Calculated properties

PBEsol ΔSCF on r²SCAN+rVV10 geometries run on fluorinated monoclinic HfO2(-111) surface (18.3 F/nm²), Hf atom (in HfI3; bonded to 3 I, and to 3 F of the surface) of reacted HfI4 (split into HfI3 (on F) and I (on Hf)), coverage 0.76 × 10¹⁴ cm⁻² (remark: not checked against measurements; the surface is metastable, as it has a lower form; other products may be lower; less sure for a transition metal in a compound) finished: XPS chemical shift of Hf 4f7/2 vs. Hf bonded to 4 I in HfI4(g) = -0.27 eV